Computed values

Task: estimate the transition-state theory on HSE06-D3(BJ)//r2SCAN+rVV10 result for the reaction N-H* + Si2Cl6 → N-SiCl3* + SiHCl3 (first ligand exchange; SiCl3 = trichlorosilyl) on β-Si3N4(0001) with 6.0 surface NH2 and 6.0 surface NH species per square nanometre (lateral cell area of 1.50 nm²) (remark: r2SCAN+rVV10 missed its lab check on barriers; a higher saddle may lie on the way).
Answer: log₁₀ of the rate of crossing the barrier from the gas, per free site, in s⁻¹, at p = 1 Torr and T = 200 °C -1.5, log₁₀ of the rate of crossing the barrier from the gas, per free site, in s⁻¹, at p = 1 Torr and T = 300 °C -1.3 and log₁₀ of the rate of crossing the barrier from the gas, per free site, in s⁻¹, at p = 1 Torr and T = 400 °C -1.1

Task: estimate the transition-state theory on ωB97M-V//r2SCAN+rVV10 result for the reaction O-H* + SiHCl3 → O-SiHCl2* + HCl (first ligand exchange) on OH-terminated amorphous SiO2 (4.1 OH/nm²) (lateral cell area of 1.45 nm²) (remark: r2SCAN+rVV10 missed its lab check on barriers; one patch of a glass that a learned potential made).
Answer: log₁₀ of the rate of crossing the barrier from the gas, per free site, in s⁻¹, at p = 1 Torr and T = 100 °C -4.9, log₁₀ of the rate of crossing the barrier from the gas, per free site, in s⁻¹, at p = 1 Torr and T = 200 °C -3.8, log₁₀ of the rate of crossing the barrier from the gas, per free site, in s⁻¹, at p = 1 Torr and T = 300 °C -3.1, log₁₀ of the rate of crossing the barrier from the gas, per free site, in s⁻¹, at p = 1 Torr and T = 400 °C -2.6, lg(k/s⁻¹), adsorbed state → TS, at 100 °C -2.0 and lg(k/s⁻¹), adsorbed state → TS, at 200 °C 0.8

Q: What does transition-state theory on ωB97M-V//r2SCAN+rVV10 give for the etch step (*Si)SiH3 + HF(g) → *SiH + SiH3F(g) (HF breaking the last Si-Si back bond) on Si(111), with one H on each top Si atom (1.15 nm² cell) (remark: r2SCAN+rVV10 missed its lab check on barriers)?
A: The log10 of the rate per vacant site in s⁻¹ for barrier crossing from the gas phase, 1 Torr and 25 °C is -21.6, the log10 of the rate per vacant site in s⁻¹ for barrier crossing from the gas phase, 1 Torr and 250 °C is -11.2, the log10 of the rate per vacant site in s⁻¹ for barrier crossing from the gas phase, 1 Torr and 600 °C is -5.6 and the log10 of the rate coefficient in s⁻¹ for crossing the activation barrier from the adsorbed state, 25 °C is -14.4.

Q: What does transition-state theory on r2SCAN+rVV10 give for the reaction Si2H6(g) → Si2H5* + H* (dissociative adsorption; Si2H5 goes to the Ge rest atom and H to the Ge adatom) at an adatom and the nearest rest atom (bare Ge and bare Ge) on clean Ge(111)-2×2 with adatoms (1.66 nm² cell) (remark: this method missed its lab check on barriers; a lower path may exist)?
A: The log₁₀ of the rate of crossing the barrier from the gas, per free site, in s⁻¹, at p = 1 Torr and T = 300 °C is -1.9, the log₁₀ of the rate of crossing the barrier from the gas, per free site, in s⁻¹, at p = 1 Torr and T = 400 °C is -1.3, the log₁₀ of the rate of crossing the barrier from the gas, per free site, in s⁻¹, at p = 1 Torr and T = 500 °C is -0.9, the lg(k/s⁻¹), adsorbed state → TS, at 300 °C is 4.9, the lg(k/s⁻¹), adsorbed state → TS, at 400 °C is 5.8 and the lg(k/s⁻¹), adsorbed state → TS, at 500 °C is 6.5.

Task: estimate the transition-state theory on rev-vdW-DF2//r2SCAN+rVV10 result for the reaction SiHCl3(g) → SiHCl2* + Cl* (dissociative adsorption; SiHCl2 goes to the As atom and Cl to the Si atom) at the two atoms of one dimer (bare Si and bare As) on hydrogen-passivated (2×1) reconstruction of the silicon (001) surface, outside the reaction site (lateral cell area of 2.36 nm²) (remark: r2SCAN+rVV10 missed its lab check on barriers).
Answer: log₁₀ of the rate of crossing the barrier from the gas, per free site, in s⁻¹, at p = 1 Torr and T = 400 °C -3.2, log₁₀ of the rate of crossing the barrier from the gas, per free site, in s⁻¹, at p = 1 Torr and T = 600 °C -2.1, log₁₀ of the rate of crossing the barrier from the gas, per free site, in s⁻¹, at p = 1 Torr and T = 800 °C -1.4, log₁₀ of the rate of crossing the barrier from the gas, per free site, in s⁻¹, at p = 1 Torr and T = 1000 °C -0.8, lg(k/s⁻¹), adsorbed state → TS, at 400 °C 5.7 and lg(k/s⁻¹), adsorbed state → TS, at 600 °C 7.1

Q: What does transition-state theory on ωB97M-V//r2SCAN+rVV10 give for the reaction GeCl2(g) + Cl* → GeCl3* (insertion in a surface bond) at a surface Ge atom next to Ge on (2×1) phase of Cl-covered Si(001) (lateral cell area of 2.36 nm²) (remark: not checked against measurements)?
A: The log₁₀ of the rate of crossing the barrier from the gas, per free site, in s⁻¹, at p = 1 Torr and T = 400 °C is -3.0, the log₁₀ of the rate of crossing the barrier from the gas, per free site, in s⁻¹, at p = 1 Torr and T = 600 °C is -2.0, the log₁₀ of the rate of crossing the barrier from the gas, per free site, in s⁻¹, at p = 1 Torr and T = 800 °C is -1.4, the log₁₀ of the rate of crossing the barrier from the gas, per free site, in s⁻¹, at p = 1 Torr and T = 1000 °C is -0.9, the lg(k/s⁻¹), adsorbed state → TS, at 400 °C is 5.5 and the lg(k/s⁻¹), adsorbed state → TS, at 600 °C is 6.9.

Q: What does transition-state theory on HSE06-D3(BJ)//r2SCAN+rVV10 with a ωB97M-V cluster correction give for the reaction SiHCl3(g) → SiHCl2* + Cl* (dissociative adsorption; SiHCl2 goes to the Si atom and Cl to the Ga atom) at the two atoms of one dimer (bare Si and bare Ga) on hydrogen-passivated (2×1) reconstruction of the silicon (001) surface, outside the reaction site (lateral cell area of 2.36 nm²) (remark: r2SCAN+rVV10 missed its lab check on barriers)?
A: The log₁₀ of the rate of crossing the barrier from the gas, per free site, in s⁻¹, at p = 1 Torr and T = 400 °C is -0.2, the log₁₀ of the rate of crossing the barrier from the gas, per free site, in s⁻¹, at p = 1 Torr and T = 600 °C is 0.2, the log₁₀ of the rate of crossing the barrier from the gas, per free site, in s⁻¹, at p = 1 Torr and T = 800 °C is 0.5, the log₁₀ of the rate of crossing the barrier from the gas, per free site, in s⁻¹, at p = 1 Torr and T = 1000 °C is 0.7, the lg(k/s⁻¹), adsorbed state → TS, at 400 °C is 7.4 and the lg(k/s⁻¹), adsorbed state → TS, at 600 °C is 8.4.

Task: estimate the transition-state theory on rev-vdW-DF2//r2SCAN+rVV10 result for the ligand transfer F* + BCl3 → Cl* + BFCl2, which hands Cl to a top Hf atom (originally bonded to 5 F and 3 O) on HfO2(-111) (monoclinic, fluorinated surface, 18.3 F/nm²) (A = 1.31 nm² per surface cell) (remark: r2SCAN+rVV10 missed its lab check on barriers; a lower path may exist; a surface atom is also pulled from its site; the starting site has a lower form; the surface is metastable, as it has a lower form).
Answer: log10 of the rate per vacant site in s⁻¹ for barrier crossing from the gas phase, 1 Torr and 150 °C -5.2, log10 of the rate per vacant site in s⁻¹ for barrier crossing from the gas phase, 1 Torr and 250 °C -3.9, log10 of the rate per vacant site in s⁻¹ for barrier crossing from the gas phase, 1 Torr and 350 °C -3.1, log10 of the rate coefficient in s⁻¹ for crossing the activation barrier from the adsorbed state, 150 °C 2.4, log10 of the rate coefficient in s⁻¹ for crossing the activation barrier from the adsorbed state, 250 °C 4.2 and log10 of the rate coefficient in s⁻¹ for crossing the activation barrier from the adsorbed state, 350 °C 5.4

Task: estimate the transition-state theory on HSE06-D3(BJ)//r2SCAN+rVV10 with a ωB97M-V cluster correction result for the reaction SiHCl3(g) → SiHCl2* + Cl* (dissociative adsorption) at the two atoms of one dimer (bare Si and bare Si) on strained Si0.25Ge0.75(001)-(2×1):H, lattice-matched in plane to Si (−3.0%), with the reaction site excluded from the H coverage (lateral cell area of 2.36 nm²) (remark: r2SCAN+rVV10 missed its lab check on barriers; a barrierless path may exist; one random arrangement of the alloy).
Answer: log₁₀ of the rate of crossing the barrier from the gas, per free site, in s⁻¹, at p = 1 Torr and T = 300 °C 2.8, log₁₀ of the rate of crossing the barrier from the gas, per free site, in s⁻¹, at p = 1 Torr and T = 400 °C 2.6, log₁₀ of the rate of crossing the barrier from the gas, per free site, in s⁻¹, at p = 1 Torr and T = 500 °C 2.4, lg(k/s⁻¹), adsorbed state → TS, at 300 °C 9.4, lg(k/s⁻¹), adsorbed state → TS, at 400 °C 9.8 and lg(k/s⁻¹), adsorbed state → TS, at 500 °C 10.0

Q: What does transition-state theory on rev-vdW-DF2//r2SCAN+rVV10 give for the reaction SiH3CH3(g) → SiH2CH3* + H* (dissociative adsorption) at two neighbouring atoms of a step's edge (bare Si and bare Si) on bilayer-stepped 4H-SiC(000-1), otherwise H-saturated (lateral cell area of 2.62 nm²) (remark: r2SCAN+rVV10 missed its lab check on barriers; a barrierless path may exist; a spin crossing wasn't calculated; a structure isn't fully relaxed; its electronic state is in doubt)?
A: The log₁₀ of the rate of crossing the barrier from the gas, per free site, in s⁻¹, at p = 1 Torr and T = 1100 °C is 3.6, the log₁₀ of the rate of crossing the barrier from the gas, per free site, in s⁻¹, at p = 1 Torr and T = 1350 °C is 3.5 and the log₁₀ of the rate of crossing the barrier from the gas, per free site, in s⁻¹, at p = 1 Torr and T = 1600 °C is 3.5.

Q: What does transition-state theory on RPBE//r2SCAN+rVV10 give for the ligand transfer F* + SiCl2(CH3)2 → Cl* + SiFCl(CH3)2, which hands Cl to the added Zr atom (originally bonded to 6 F) on β-phase ZrF4(100) with a single added ZrF4 unit (A = 1.54 nm² per surface cell) (remark: r2SCAN+rVV10 missed its lab check on barriers)?
A: The log10 of the rate per vacant site in s⁻¹ for barrier crossing from the gas phase, 1 Torr and 150 °C is -12.2, the log10 of the rate per vacant site in s⁻¹ for barrier crossing from the gas phase, 1 Torr and 250 °C is -9.9 and the log10 of the rate per vacant site in s⁻¹ for barrier crossing from the gas phase, 1 Torr and 350 °C is -8.3.

Task: estimate the transition-state theory on r2SCAN+rVV10 result for the reaction SiHCl3(g) → SiHCl2* + Cl* (dissociative adsorption) at the two atoms of one dimer (bare Ge and bare Ge) on otherwise H-covered Si0.75Ge0.25(001)-2×1, strained to the lattice of Si (−1.0%) (2.36 nm² cell) (remark: this method missed its lab check on barriers; one random arrangement of the alloy).
Answer: log₁₀ of the rate of crossing the barrier from the gas, per free site, in s⁻¹, at p = 1 Torr and T = 400 °C 0.5, log₁₀ of the rate of crossing the barrier from the gas, per free site, in s⁻¹, at p = 1 Torr and T = 600 °C 0.6, log₁₀ of the rate of crossing the barrier from the gas, per free site, in s⁻¹, at p = 1 Torr and T = 800 °C 0.8, log₁₀ of the rate of crossing the barrier from the gas, per free site, in s⁻¹, at p = 1 Torr and T = 1000 °C 0.9, lg(k/s⁻¹), adsorbed state → TS, at 400 °C 8.8 and lg(k/s⁻¹), adsorbed state → TS, at 600 °C 9.4